Simulation summary

Q: What does B2GP-PLYP-D3(BJ)//ωB97X-D3(BJ) give for the gas-phase dissociative electron attachment e⁻ + MoO(Me-amd)2 → Mo(Me-amd)2 + O⁻ (Me-amd: N,N'-dimethylacetamidinato) (remark: not checked against measurements)?
A: The thermochemical threshold at 0 K is 5.89 eV.

Task: estimate the r2SCAN-D4//ωB97X-D3(BJ) result for the gas-phase dissociative ionization e⁻ + Bi(OMe)2 → Bi(OMe) + OCH3⁺ (rearranged) + 2 e⁻ (remark: not checked against measurements).
Answer: thermochemical threshold at 0 K 9.51 eV

Task: estimate the B2GP-PLYP-D3(BJ)//ωB97X-D3(BJ) result for the gas-phase dissociative ionization e⁻ + GeCl4(PMe3) → GeCl3(PMe3)⁺ + Cl + 2 e⁻ (remark: not checked against measurements).
Answer: thermochemical threshold at 0 K 8.87 eV

Q: What does PBE0-D3(BJ)//ωB97X-D3(BJ) give for the gas-phase dissociative ionization e⁻ + GeEtCl2 → GeEtCl + Cl⁺ + 2 e⁻ (remark: not checked against measurements)?
A: The thermochemical threshold at 0 K is 15.77 eV.

Task: estimate the CCSD(T)//ωB97X-D3(BJ) result for the formation of the Al(CF3)⁺/CF3⁻ ion pair in electron collisions with free Al(CF3)2 molecules (remark: not checked against measurements).
Answer: thermochemical threshold at 0 K 8.60 eV

Task: estimate the ωB97M-V//ωB97X-D3(BJ) result for the gas-phase ion-pair formation e⁻ + GaMe2(NSi2H6) → GaMe(NSi2H6)⁺ + CH3⁻ + e⁻ (remark: not checked against measurements).
Answer: thermochemical threshold at 0 K 9.43 eV

Q: What does ωB97M-V//ωB97X-D3(BJ) give for the reaction SiH3(OH)(g) + e⁻ → SiH3(g) + OH⁺(g) + 2e⁻ (remark: not checked against measurements)?
A: The thermochemical threshold at 0 K is 18.23 eV.

Q: What does CCSD(T)//ωB97X-D3(BJ) give for the gas-phase dissociative electron attachment e⁻ + SiMe(OEt)2 → Si(OEt)2 + CH3⁻ (remark: not checked against measurements)?
A: The thermochemical threshold at 0 K is 1.61 eV.

Q: What does PBE0-D3(BJ)//ωB97X-D3(BJ) give for the gas-phase dissociative ionization e⁻ + SnEtCl2 → SnEtCl⁺ + Cl + 2 e⁻ (remark: not checked against measurements)?
A: The thermochemical threshold at 0 K is 10.69 eV.

Task: estimate the r2SCAN-D4//ωB97X-D3(BJ) result for the gas-phase dissociative ionization e⁻ + Hhfac → CF3C(O)CHC(CF2)OH⁺ + F + 2 e⁻ (parent molecule: hexafluoroacetylacetone (enol)).
Answer: thermochemical threshold at 0 K 13.24 eV

Task: estimate the ωB97M-V//ωB97X-D3(BJ) result for the gas-phase ion-pair formation e⁻ + Nb(OEt)5 → Nb(OEt)4⁺ + OEt⁻ + e⁻ (remark: not checked against measurements).
Answer: thermochemical threshold at 0 K 7.06 eV

Q: What does CCSD(T)//ωB97X-D3(BJ) give for the gas-phase dissociative ionization e⁻ + GaMe2I → GaMeI + CH3⁺ + 2 e⁻ (remark: not checked against measurements)?
A: The thermochemical threshold at 0 K is 12.97 eV.